PBEsol (partly with r²SCAN force constants) + T-matrix predicts that a Zr substitutional on Si (Zr(Si)) in zinc blende carborundum (charge state q = 0) (remark: not checked against measurements; from a small supercell, whose images affect the defect strongly) has a lowest phonon scattering resonance frequency (sharp or broad) from phase-shift analysis of 4.5 THz.
PBEsol (partly with r²SCAN force constants) + T-matrix gives interstitial Pt in wurtzite AlN in P63mc (neutral) (remark: not checked against measurements) a lowest phonon scattering resonance frequency (sharp or broad) from phase-shift analysis of 1.6 THz.